crystal, symmetry, method, reflectance at a wavelength of 450 nm [%], reflectance at a wavelength of 550 nm [%], reflectance at a wavelength of 633 nm [%], reflectance at a wavelength of 650 nm [%]
NdPdSn, P-62m, DFT-r2SCAN, 47, 48, 50, 52
Sc2Rh4ZnIn, R-3m, DFT-r2SCAN, 45, 41, 58, 60
Li2SrAg2Sb2, R-3m, DFT-r2SCAN, 45, 44, 45, 46
YSc2In9, P4/mmm, DFT-r2SCAN, 62, 71, 72, 72
Hf6CoP2, P-62m, DFT-r2SCAN, 49, 50, 58, 58
Ra2Yb(BO3)2, C2/m, DFT-r2SCAN, 8, 9, 11, 11
SrMgPt2Zn, I-4m2, DFT-r2SCAN, 52, 53, 48, 47
PdTe2, Cmce, r2SCAN+rVV10, 63, 68, 66, 65
Cu8ZnIn3, R3m, DFT-r2SCAN, 68, 67, 72, 73
LaTh3Bi4, Cmmm, r2SCAN+rVV10, 42, 36, 32, 31
EuCdSn, P63mc, DFT-r2SCAN, 57, 62, 56, 55
YPt4CuGa2, R-3m, DFT-r2SCAN, 52, 60, 64, 64
ScNiSn, Pnma, DFT-r2SCAN, 44, 46, 47, 47
SrRhGa11, C2/m, DFT-r2SCAN, 72, 71, 72, 73
Sc3Zr2Bi3, P63/mcm, DFT-r2SCAN, 40, 43, 43, 43
B2 CaHg, -, DFT-r2SCAN, 53, 68, 75, 75
Ti4Co2Pt3, P-3m1, DFT-r2SCAN, 54, 52, 52, 51
La2Mg3Ni2In, Cm, DFT-r2SCAN, 58, 59, 58, 58
Ti5Nb5As6, Amm2, DFT-r2SCAN, 53, 57, 58, 59
Ca3Mg7In4, C2/m, DFT-r2SCAN, 64, 65, 65, 65
SrPt2AlSn, P21/m, DFT-r2SCAN, 46, 59, 62, 63
GdZnGa, P63/mmc, DFT-r2SCAN, 44, 46, 52, 53
Zr5NiSn3, P63/mcm, DFT-r2SCAN, 46, 49, 46, 46
Sr2PdZn3Ge4, P-4m2, DFT-r2SCAN, 51, 45, 48, 51